| Formula | Space group | Functional | Electron density-of-states effective mass [m₀] | Effective DOS N_c (T = 300 K) [cm⁻³] | Splitting between the lowest CB and the next like-spin CB [eV] | Hole effective mass [m₀] | Hole density-of-states effective mass [m₀] | Effective density of states at the valence band edge at 300 K [cm⁻³] |
|---|---|---|---|---|---|---|---|---|
| SnV₄S₈ | #216 | r2SCAN meta-GGA | 1.2 | 3.1e+19 | 0.37 | 5.6 | 9.7 | 7.6e+20 |